Calculated properties

r2SCAN+rVV10 gives La4BiTe2S (P2/m) a mean Bader basin volume (La) of 24.6 Å³, a mean Bader basin volume (Bi) of 43.6 Å³, a mean Bader basin volume (Te) of 43.0 Å³ and a mean Bader basin volume (S) of 30.7 Å³.
r2SCAN meta-GGA gives Sc₄NiPdCu₂ intermetallic (R3̄m, rhombohedral) a mean Bader basin volume (Sc) of 11.2 Å³, a mean Bader basin volume (Ni) of 22.5 Å³, a mean Bader basin volume (Pd) of 25.8 Å³ and a mean Bader basin volume (Cu) of 20.7 Å³.
r2SCAN+rVV10 gives C7H6Cu2I2N2 (P21/c) a mean Bader basin volume (Cu) of 14.5 Å³, a mean Bader basin volume (C) of 10.2 Å³, a mean Bader basin volume (N) of 14.2 Å³, a mean Bader basin volume (H) of 6.1 Å³ and a mean Bader basin volume (I) of 41.5 Å³.
r2SCAN+U gives MgNi2TeO6 (P21/c) a mean Bader basin volume (Mg) of 4.9 Å³, a mean Bader basin volume (Ni) of 9.3 Å³, a mean Bader basin volume (Te) of 8.3 Å³ and a mean Bader basin volume (O) of 12.1 Å³.
r2SCAN meta-GGA gives NaAgV₂O₄F₄ (P2/c, monoclinic) a mean Bader basin volume (Na) of 8.2 Å³, a mean Bader basin volume (Ag) of 16.5 Å³, a mean Bader basin volume (V) of 6.5 Å³, a mean Bader basin volume (O) of 13.2 Å³ and a mean Bader basin volume (F) of 14.3 Å³.
r2SCAN meta-GGA gives strontium copper gallium selenide (SrCu₂GaSe₄) (I4̄2m, tetragonal) a mean Bader basin volume (Sr) of 18.9 Å³, a mean Bader basin volume (Cu) of 16.2 Å³, a mean Bader basin volume (Ga) of 13.5 Å³ and a mean Bader basin volume (Se) of 29.4 Å³.
r2SCAN+rVV10 gives FrAtCl₂ (R3̄m, rhombohedral) a mean Bader basin volume (Fr) of 41.2 Å³, a mean Bader basin volume (At) of 42.1 Å³ and a mean Bader basin volume (Cl) of 31.5 Å³.
r2SCAN meta-GGA gives yttrium nickel rhodium phosphide (Y₂NiRh₄P₃) (P4̄m2, tetragonal) a mean Bader basin volume (Y) of 14.3 Å³, a mean Bader basin volume (Ni) of 12.1 Å³, a mean Bader basin volume (Rh) of 17.4 Å³ and a mean Bader basin volume (P) of 15.8 Å³.
r2SCAN+rVV10 predicts that GeSi₂As₃ (C2/m, monoclinic) has a mean Bader basin volume (Ge) of 19.2 Å³, a mean Bader basin volume (Si) of 15.5 Å³ and a mean Bader basin volume (As) of 29.6 Å³.
r2SCAN+rVV10 predicts that rubidium lead tin bromide (Rb₂PbSnBr₆) (P2₁/c, monoclinic) has a mean Bader basin volume (Rb) of 29.2 Å³, a mean Bader basin volume (Pb) of 25.0 Å³, a mean Bader basin volume (Sn) of 22.9 Å³ and a mean Bader basin volume (Br) of 42.2 Å³.
r2SCAN meta-GGA gives Zr₆CoRh intermetallic (I4/mmm, tetragonal) a mean Bader basin volume (Zr) of 19.5 Å³, a mean Bader basin volume (Co) of 19.0 Å³ and a mean Bader basin volume (Rh) of 24.2 Å³.
r2SCAN+rVV10 predicts that Sc₃SbTe₂ (Immm, orthorhombic) has a mean Bader basin volume (Sc) of 12.4 Å³, a mean Bader basin volume (Sb) of 38.2 Å³ and a mean Bader basin volume (Te) of 37.8 Å³.
r2SCAN+U+rVV10 gives Fe₂ICl₆ (C2/c, monoclinic) a mean Bader basin volume (Fe) of 11.2 Å³, a mean Bader basin volume (I) of 45.1 Å³ and a mean Bader basin volume (Cl) of 33.2 Å³.
r2SCAN meta-GGA predicts that RbNaGeO₃ (Pna2₁, orthorhombic) has a mean Bader basin volume (Rb) of 24.0 Å³, a mean Bader basin volume (Na) of 8.7 Å³, a mean Bader basin volume (Ge) of 8.0 Å³ and a mean Bader basin volume (O) of 17.1 Å³.
r2SCAN meta-GGA predicts that K₃Bi₅(PO₄)₆ (C2/c, monoclinic) has a mean Bader basin volume (K) of 19.5 Å³, a mean Bader basin volume (Bi) of 17.1 Å³, a mean Bader basin volume (P) of 2.9 Å³ and a mean Bader basin volume (O) of 15.2 Å³.
r2SCAN+rVV10 gives AgBi(IO₃)₄ (Cc, monoclinic) a mean Bader basin volume (Ag) of 18.1 Å³, a mean Bader basin volume (Bi) of 16.6 Å³, a mean Bader basin volume (I) of 16.5 Å³ and a mean Bader basin volume (O) of 14.6 Å³.
r2SCAN+U+rVV10 predicts that thallium vanadium fluoride (TlVF₂) (R3̄m, rhombohedral) has a mean Bader basin volume (Tl) of 34.4 Å³, a mean Bader basin volume (V) of 11.6 Å³ and a mean Bader basin volume (F) of 14.3 Å³.
r2SCAN+U predicts that potassium calcium plutonium oxide (K₃Ca₂PuO₆) (C2/m, monoclinic) has a mean Bader basin volume (K) of 18.6 Å³, a mean Bader basin volume (Ca) of 12.1 Å³, a mean Bader basin volume (Pu) of 15.0 Å³ and a mean Bader basin volume (O) of 16.2 Å³.
r2SCAN meta-GGA gives rubidium palladium uranium sulfide (RbPdU₂S₄) (Cmcm, orthorhombic) a mean Bader basin volume (Rb) of 25.3 Å³, a mean Bader basin volume (Pd) of 19.6 Å³, a mean Bader basin volume (U) of 20.9 Å³ and a mean Bader basin volume (S) of 27.3 Å³.
r2SCAN+rVV10 gives strontium gold scandium telluride (SrAuScTe₃) (Pnma, orthorhombic) a mean Bader basin volume (Sr) of 20.2 Å³, a mean Bader basin volume (Au) of 24.8 Å³, a mean Bader basin volume (Sc) of 12.1 Å³ and a mean Bader basin volume (Te) of 38.2 Å³.
r2SCAN+rVV10 predicts that cerium bromide (CeBr₈) (C2/c, monoclinic) has a mean Bader basin volume (Ce) of 19.1 Å³ and a mean Bader basin volume (Br) of 37.0 Å³.
r2SCAN+rVV10 gives Rb₅As₂Br₂ (Cmce, orthorhombic) a mean Bader basin volume (Rb) of 30.1 Å³, a mean Bader basin volume (As) of 45.4 Å³ and a mean Bader basin volume (Br) of 46.8 Å³.
r2SCAN meta-GGA gives yttrium palladium aluminum silicide (Y₂PdAl₆Si₄) (R3̄m, rhombohedral) a mean Bader basin volume (Y) of 16.3 Å³, a mean Bader basin volume (Pd) of 35.2 Å³, a mean Bader basin volume (Al) of 8.2 Å³ and a mean Bader basin volume (Si) of 33.8 Å³.
r2SCAN meta-GGA predicts that barium scandium iridium oxide (Ba₃ScIr₂O₉) (P3̄m1, trigonal) has a mean Bader basin volume (Ba) of 20.9 Å³, a mean Bader basin volume (Sc) of 8.2 Å³, a mean Bader basin volume (Ir) of 11.4 Å³ and a mean Bader basin volume (O) of 11.8 Å³.